When gaseous GaBr3(py)⁺ (doublet, cation of: tribromo(pyridine)gallium) is calculated with ωB97X-D3(BJ), the max. Hirshfeld spin on any one Br atom is 0.50 and the Hirshfeld spin population on the pyridine ligand is 0.00.
We ran ωB97X-D3(BJ) on gaseous AlBr3(SMe2)⁺ (doublet, cation of: tribromo(dimethyl sulfide)aluminium) and found that its max. Hirshfeld spin on any one Br atom is 0.49 and its Hirshfeld spin population on the dimethyl sulfide ligand is 0.00.
We ran ωB97X-D3(BJ) on gaseous BBr3(OMe2)⁺ (doublet, cation of: tribromo(dimethyl ether)boron) and found that its max. Hirshfeld spin on any one Br atom is 0.49 and its Hirshfeld spin population on the dimethyl ether ligand is 0.01.
We ran ωB97X-D3(BJ) on gaseous BBr3(CO)⁺ (doublet, cation of: tribromo(carbonyl)boron) and found that its max. Hirshfeld spin on any one Br atom is 0.49 and its Hirshfeld Nα − Nβ for the carbonyl ligand is 0.00.
When gaseous BBr2(SH)⁺ (doublet, cation of: dibromo(sulfanyl)borane) is calculated with ωB97X-D3(BJ), the max. Hirshfeld spin on any one Br atom is 0.27 and the Hirshfeld spin population on the sulfanyl ligand is 0.71.
When gaseous ScBr2(NH2)⁺ (doublet, cation of: amidodibromoscandium) is calculated with ωB97X-D3(BJ), the max. Hirshfeld spin on any one Br atom is 0.13 and the Hirshfeld spin density on the amido ligand is 0.86.